formula & symmetry & case & functional & remark & E_form [eV] \\
\hline
KCu2BiCl6 & P-1, no. 2 & neutral missing Cu atom, pure-element reservoirs, 30-atom supercell & r2SCAN meta-GGA & - & 0.17 \\
Rh2PdSi2 & P4/mbm, no. 127 & neutral Si-on-Rh antisite, pure-element reservoirs, 30-atom supercell & r2SCAN meta-GGA & doubtful: it includes the strain energy of another functional's geometry & 3.23 \\
RuMn3S6 & R-3 & neutral Mn vacancy (site 1 of 2), 30-atom cell, from the pure elements & DFT (PBEsol) & not the ground state & 2.12 \\
Ga8N7P & Cm, no. 8 & neutral missing N atom (site 2 of 5), pure-element reservoirs, 32-atom supercell & r2SCAN meta-GGA & - & 3.02 \\
ordered Hf0.5Ti0.5PtSe4 & C2, no. 5 & neutral Hf-on-Pt antisite (site 2 of 2), pure-element reservoirs, 36-atom supercell & DFT-LDA & doubtful: it includes the strain energy of another functional's geometry & -2.86 \\
SrZrPd2 & P4/mmm, no. 123 & neutral missing Sr atom, pure-element reservoirs, 32-atom supercell & DFT (PBEsol) & - & 1.11 \\
Ag3AsSe4 & P-43m & neutral Ag-on-As antisite, 32-atom cell, from the pure elements & r2SCAN meta-GGA & - & 1.08 \\
Ca2Pt4ZnSi3 & P-4m2, no. 115 & neutral missing Pt atom (site 2 of 3), pure-element reservoirs, 40-atom supercell & HSE06 hybrid DFT & doubtful: it includes the strain energy of another functional's geometry & 1.83 \\
Ag5InF8 & C2/m, no. 12 & neutral Ag self-interstitial, pure-element reservoirs, 28-atom supercell & r2SCAN meta-GGA & doubtful: the cells may differ in a second way, such as a distortion that only some of them made, so their differences needn't come from the stated change & 0.24 \\
Ca2ZrPd9 & P4/mmm & neutral Pd vacancy (site 2 of 4), 24-atom cell, from the pure elements & DFT (PBEsol) & - & 0.98 \\
Ga3Al4P2As5 & I-4m2 & neutral P-on-Ga antisite (next to 2 As and 2 P), 28-atom cell, from the pure elements & DFT-LDA & doubtful: it includes the strain energy of another functional's geometry & 2.37 \\
Hf3S4Te2 & P-3m1 & neutral S vacancy (site 2 of 2), 36-atom cell, from the pure elements & PET-OMAD-S (machine-learned potential) & doubtful: it includes the strain energy of another functional's geometry & 4.04 \\